Computed values

At the r2SCAN molecular dynamics level, one impact of a neutral 50 eV Ar atom on aminated monoclinic HfO2(001), with 3.8 bridging NH2 and 3.8 bridging OH per nm², after adding 3.8 HF per nm² (impinging normally, impact parameters 0.12 Å (F, 0.3 Å above the top) and 1.94 Å (Hf, 0.8 Å below the top), slab 0 K) (remark: the total energy wasn't well conserved; one trajectory, not a mean) shows a greatest recoil energy of any of the slab's O atoms of 17.55 eV, a greatest recoil energy of any of the slab's Hf atoms of 1.58 eV, a greatest recoil energy of any of the slab's N atoms of 0.35 eV, a greatest recoil energy of any of the slab's H atoms of 0.34 eV and a greatest recoil energy of any of the slab's F atoms of 26.69 eV.